First-principles data

Compound	Space group	Case	Theory	Remark	Result
Al(N(CH$_3$)$_2$)I2(ads) on gamma-TiAl(110) (Al-terminated)	-	-	rev-vdW-DF2	some starts fell apart, so it may be short-lived	zero-point energy change on adsorption 0.03 eV; net Bader charge on the adsorbate -1.12 e; work function change on adsorption (one adsorbate per 1.37 nm²) 0.17 eV; highest harmonic wavenumber of the adsorbate 3005 cm-1
diamond cubic Si	Fd-3m	Sn on Si's site next to a vacancy of Si, charge +1, spin 1/2, about C2h symmetry, nucleus: Si with 3 Si at 2.35 to 2.39 Å and 1 Sn at 2.87 Å, with the most spin, mean of 2 alike	HSE	sensitive to the k-mesh; the isotropic part lacks core polarization	isotropic ²⁹Si hyperfine coupling a -151 MHz; axial ²⁹Si hyperfine coupling b (A∥ = a + 2b) -23.6 MHz
unsupported (011) nanosheet comprising 8 cationic layers of orthorhombic Pca21-Hf$_{0.5}$Zr$_{0.5}$O$_2$	-	c-axis polarization, alternating hafnium and zirconium planes, uptake of 2 OH⁻ per 37 Å² on the positive face and as many H⁺ on the negative face	r²SCAN+rVV10	not checked against measurements	change from the bulk in the spacing between cation layers 7 and 8 (counted from the polarization's positive face) -2.1 %
bare Pd(110) following chlorine adsorption, 14.0 × 10¹⁴ cm⁻² Cl added	-	removal of one surface atom as Pd(g), in-plane supercell area: 0.86 nm2	rev-vdW-DF2//r²SCAN+rVV10	not checked against measurements; a rebuilt layer, which a real surface needn't reach; an upper bound; its electronic state is in doubt; r2SCAN+rVV10's magnetism here may be an artefact	removal energy (at the easiest site found, with any ligands taken from the surface) 4.49 eV
gas-phase dissociative ionization e⁻ + GaMe2(OSiMe3) → GaMe(OSiMe3)⁺ + CH3 + 2 e⁻	-	-	PBE0-D3(BJ)//ωB97X-D3(BJ)	not checked against measurements	thermochemical threshold energy at 0 K 9.37 eV
a free-standing (112) film of 6 cation layers cut from anatase (I41/amd) TiO2	-	bare	r²SCAN+rVV10	not checked against measurements	surface energy (mean of both faces) 1.18 J/m²; magnitude of the difference between its faces' vacuum levels 0.01 eV
the gas-phase reaction TiI2 → TiI + I	-	-	ωB97M(2)//PBE0-D3(BJ)	-	bond dissociation enthalpy at 298 K 357.6 kJ/mol
clean Ru(0001) surface	-	O atom (bonded to C, and to Ru of the surface; one of 3 alike) of intact adsorbed tricarbonyl(2,3-dimethylbutadiene)ruthenium, areal coverage of 0.99 per square nanometer	r²SCAN ΔSCF on r²SCAN+rVV10 geometries	not checked against measurements; at best metastable, as a reacted form is lower	core-level O 1s binding-energy shift (relative to O bonded to C in gaseous Ru(dmbd)(CO)3, after adding the adsorbate-free surface's work function) -3.23 eV; initial-state part of the O 1s shift (relative to O bonded to C in gaseous Ru(dmbd)(CO)3, after adding the adsorbate-free surface's work function) -0.20 eV; final-state (screening) part of the O 1s shift (relative to O bonded to C in gaseous Ru(dmbd)(CO)3, after adding the adsorbate-free surface's work function) -3.03 eV
hydroxylated monoclinic HfO$_2$($\bar{1}$11) surface with 2.3 terminal and 2.3 bridging OH groups per nm²	-	reaction O-H* + SiMe3(NMe2) → O-SiMe3* + HNMe2 (SiMe3(NMe2) = (dimethylamino)trimethylsilane), surface cell area 1.31 nm², p = 10 Pa	transition-state theory on rev-vdW-DF2//r²SCAN+rVV10	this method missed its lab check on sticking probabilities; the adsorbed and transition states count from slightly different forms of the surface; the reference surface relaxed to a lower form	Arrhenius activation energy of the reaction from the adsorbed state (250 °C) 0.80 eV; log10 of the rate constant of the reaction from the adsorbed state in s⁻¹ (250 °C) 4.9
cyclic C(O)CCCHCHCHCHCH adsorbed on the Cu(111) surface	-	-	RPBE//rev-vdW-DF2	the same calculation in rev-vdW-DF2 missed its lab check	formation energy (against H2O(g), CH4(g) and H2(g)) 14.41 eV
amorphous 5:1:6 indium-gallium-zinc oxide	-	In atom (with a share of the trapped electrons; neighbours O at 2.06, 2.25 and 2.33 Å; nearest metal In at 2.88 Å; 3.65 Å from the defect) at interstitial H (charge -1; as a hydroxyl; nearest metals Zn at 2.4 Å, Zn at 2.5 Å, In at 2.7 Å, Zn at 2.9 Å and Zn at 3.3 Å)	LAK on r²SCAN geometries	such values missed their lab check, which had only other elements; a learned potential made the glass; it may ionize in a larger cell; metals trap two of the electrons, and in HSE06 such forms are almost never as stable as charge +1	quadrupole coupling C_Q of ¹¹⁵In -343 MHz; field-gradient asymmetry η 0.31
Te on S's site in free-standing monolayer GaS	-	-	dielectric-dependent range-separated hybrid r²SCAN	-	most stable charge with Fermi level in mid gap 0.00 e; only stable charge 0.00 e
low-density a-InGaZnO$_4$ (ρ = 4.75 g/cm³)	-	O atom (bonded to 2 Ga and 1 Zn; 2.88 Å from the defect) at interstitial H (charge -1; as a hydroxyl; nearest metals Zn at 2.5 Å, In at 2.9 Å, Ga at 3.3 Å, Ga at 3.4 Å and Zn at 3.6 Å)	LAK on r²SCAN geometries	such values missed their lab check; a learned potential made the glass; it may ionize in a larger cell; metals trap two of the electrons, and in HSE06 such forms are almost never as stable as charge +1	quadrupole coupling C_Q of ¹⁷O 5.23 MHz
1T-HfS$_2$	-	Ru atom occupying a Hf lattice site, using elemental reference phases for the atomic chemical potentials	rev-vdW-DF2 with HSE06 band edges	not checked against measurements	formation energy with Fermi level in mid gap 4.73 eV; most stable charge with Fermi level in mid gap -1 e
SiO on Al-terminated Al$_3$Ti(110)	-	-	detailed balance with unit sticking on r²SCAN+rVV10//rev-vdW-DF2	the same calculation in rev-vdW-DF2 missed its lab check on binding energies; some starts fell apart, so it may be short-lived	log10 of the desorption rate constant in s⁻¹ (200 °C) -13.1; log10 of the desorption rate constant in s⁻¹ (300 °C) -7.9; log10 of the desorption rate constant in s⁻¹ (400 °C) -4.3
amorphous gallium-zinc oxide (1:1 Ga:Zn)	-	O atom (neighbours Ga at 1.83 Å (which has 3 O), Ga at 1.86 Å (4 O), Zn at 1.94 Å (4 O); 5.49 Å from the defect) at an O vacancy holding one H (charge 0; as H on metal; the missing O was bonded to 3 Ga; nearest metals Ga at 1.8 Å, Ga at 1.9 Å, Ga at 2.3 Å, Zn at 3.1 Å and Zn at 3.2 Å)	r²SCAN	a learned potential made the glass; this form is never the stable one in HSE06	net s spin on the atom (in its PAW sphere) 0.005 electrons; net p spin on the atom (in its PAW sphere) 0.091 electrons
gaseous FeBr(CO)2	-	name: bromodicarbonyliron	binary-encounter-Bethe (BEB) theory on Hartree-Fock orbitals with an ωB97M-V threshold	not checked against measurements; Hartree-Fock's electronic state may differ from DFT's; a ground state's spin is unsure	electron-impact ionization rate coefficient (Maxwellian electrons, kT = 2 eV) 3.9e-16 m³/s; electron-impact ionization rate coefficient (Maxwellian electrons, kT = 3 eV) 2.8e-15 m³/s; electron-impact ionization rate coefficient (Maxwellian electrons, kT = 5 eV) 1.7e-14 m³/s; electron-impact ionization rate coefficient (Maxwellian electrons, kT = 10 eV) 8.1e-14 m³/s
H interstitial in an amorphous In-Ga mixed oxide (In:Ga = 1:1 by moles of metal)	-	average over samples	DD-PBE0 + transition-state theory with r²SCAN prefactors	a learned potential made the glass; the activation energy is too high, to judge by measurements	log10 of the defect's diffusivity in cm²/s (at 100 °C, Fermi level at the conduction band minimum, with trapping at charge -1) -20.8; log10 of the defect's diffusivity in cm²/s (at 200 °C, Fermi level at the conduction band minimum, with trapping at charge -1) -16.6; log10 of the defect's diffusivity in cm²/s (at 300 °C, Fermi level at the conduction band minimum, with trapping at charge -1) -13.9; log10 of the defect's diffusivity in cm²/s (at 400 °C, Fermi level at the conduction band minimum, with trapping at charge -1) -11.9
elementary step AlH(CH$_3$)* → Al(CH$_3$)* + H* at the Al/Ir-terminated (110) surface of IrAl	-	-	RPBE//rev-vdW-DF2	a bond is so stretched that an adsorbate may be little more than its pieces	activation barrier from the adsorbed reactant 0.16 eV
amorphous 4:2:3 indium-gallium-zinc oxide	-	In atom (with a share of the trapped electrons; neighbours O at 2.06, 2.09 and 2.24 Å; nearest metal Ga at 2.66 Å; 3.84 Å from the defect) at an O vacancy holding one H (charge -1; as H on metal; the missing O was bonded to 2 In and 1 Ga; nearest metals Ga at 1.7 Å, In at 2.1 Å, Zn at 2.7 Å, In at 3.4 Å and Zn at 3.5 Å)	HSE06 on r²SCAN geometries	such values missed their lab check, which had only other elements; a learned potential made the glass; it may ionize in a larger cell; metals trap two of the electrons, and in HSE06 such forms are almost never as stable as charge +1; includes a lasting rearrangement of the glass; the sign means little, as η is near 1	quadrupole coupling C_Q of ¹¹⁵In -307 MHz; field-gradient asymmetry η 0.88
the reaction RuO3(OH)* → RuO3* + OH* on Ru/Si-terminated CsCl-type RuSi(110)	-	-	harmonic transition-state theory on r²SCAN+rVV10//rev-vdW-DF2	the same calculation in rev-vdW-DF2 missed its lab check on barriers; the surface itself rearranges; only an estimate, as no saddle converged; a reactant or product has no intact minimum	log10 of the forward rate constant in s⁻¹ (200 °C) 10.0; log10 of the forward rate constant in s⁻¹ (300 °C) 10.6; log10 of the forward rate constant in s⁻¹ (400 °C) 11.0
a parallel bilayer of CdI2-type PbCl2 on InSe in AbbA BcA stacking	-	sites lettered from the bottom, anions in capitals, strained to a common lattice	optB86b-vdW	not checked against measurements	electrostatic potential step (vacuum above minus below) 83.0 mV; interlayer shear mode of rigid layers 13.0 cm-1; interlayer breathing mode of rigid layers 24.2 cm-1
polar orthorhombic (Pca21) Hf0.5Zr0.5O2 with La on 6.25% of the cation sites and compensating vacancies on 1.56% of the O sites	-	(001) film at -1% biaxial strain, one quasi-random Hf15Zr15La2O63 cell	r²SCAN+rVV10	not checked against measurements	mean static permittivity (at fixed strain) 23.2; static permittivity normal to the film (at fixed strain) 25.6; mean optical permittivity 4.87; static permittivity along the long axis a (at fixed strain) 20.3; static permittivity along b (at fixed strain) 23.6; static permittivity along the polar axis c (at fixed strain) 25.6
fluorosilicate glass (SiOF) with 7% F (modelled as Si36F8O68)	-	reaction Si-O + HCl → Si-Cl + H-O of one molecule with one Si-O bond, at one 1.62 Å bond picked for a low transition state, with the attacked Si bonded to 4 O, and the leaving O to 2 Si at an angle of 131° to the bond, with the molecule beside it, before it reacts	r²SCAN+rVV10	the glass is a bond-switching model	Bader charge of the attacked Si 3.28 e; Bader charge of the leaving O -1.62 e; Bader charge of the molecule's Cl -0.37 e; Bader charge of the transferred H 0.37 e
amorphous 5:1:3 indium-gallium-zinc oxide	-	Zn atom (neighbours O at 1.89, 1.90 and 1.90 Å; nearest metal Zn at 3.06 Å; 2.28 Å from the defect) at an O vacancy (charge +2; the missing O was bonded to 2 In and 2 Zn; nearest metals Zn at 2.3 Å, In at 2.6 Å, Zn at 2.8 Å, In at 2.8 Å and Ga at 3.1 Å)	r²SCAN ΔSCF	not checked against measurements; a learned potential made the glass; includes a lasting rearrangement of the glass; without the cell's charged background, about 0.2 eV higher per unit of positive charge	core-level Zn 2p binding-energy shift (relative to its element's mean in the defect-free film) 1.23 eV
gas-phase reaction GaMe(NH2)2 → Ga(NH2)2 + Me	-	-	a collision-limit estimate on PBE0-D3(BJ)	not checked against measurements; a structure keeps a stray imaginary mode	log10 of an upper bound on the high-pressure rate constant in s⁻¹ (200 °C) -17.9; log10 of an upper bound on the high-pressure rate constant in s⁻¹ (300 °C) -11.7; log10 of an upper bound on the high-pressure rate constant in s⁻¹ (400 °C) -7.4
*(CH$_3$)$_3$CNH$_2$ → *(CH$_3$)$_3$CNH + *H over W(110)	-	-	non-spin-polarized r²SCAN+rVV10//rev-vdW-DF2	the same calculation in rev-vdW-DF2 missed its lab check; these minima needn't be the lowest	forward barrier from the local minimum just before the transition state 0.747 eV; reverse barrier from the local minimum just after the transition state 1.752 eV
step N$_2$H$_4$* + Br* → NH$_2$NH* + HBr* on Mo(110) with a preadsorbed Br coverage of 5.3 nm⁻²	-	periodic surface cell of 1.12 square nanometres	RPBE//rev-vdW-DF2	the layer rearranges into a higher form than its reference, and a lower one may exist	reverse activation barrier from the separately adsorbed products 0.75 eV
gaseous AlH2(CF3)	-	name: dihydrido(trifluoromethyl)aluminium	binary-encounter-Bethe (BEB) theory on Hartree-Fock orbitals with an ωB97M-V threshold	not checked against measurements	peak total electron-impact ionization cross section 7.83 Å²; electron energy at the peak of the ionization cross section 92 eV
an isolated pair of neutral Lu and Pt atoms	-	lowest electronic state found, the interaction energy over the bare nuclei's repulsion	scalar-relativistic r²SCAN	not checked against measurements; lacks spin-orbit coupling, which matters here	screening function (1.8 Å apart) -9.3e-06; screening function (2 Å apart) -0.000109
amorphous 2:1:1 indium-gallium-zinc oxide	-	O atom (bonded to 3 In and 1 Zn; 2.69 Å from the defect) at an O vacancy holding one H (charge +1; as H on metal; the missing O was bonded to 3 In and 1 Zn; nearest metals In at 1.9 Å, In at 2.5 Å, Zn at 2.6 Å, In at 2.7 Å and In at 3.3 Å)	r²SCAN	such values missed their lab check; a learned potential made the glass; includes a lasting rearrangement of the glass	quadrupole coupling C_Q of ¹⁷O -2.60 MHz; field-gradient asymmetry η 0.19
gaseous RhF4	-	name: rhodium tetrafluoride	ωB97M-V//ωB97X-D3(BJ)	-	change in the anion's energy on relaxing from the neutral's geometry -0.32 eV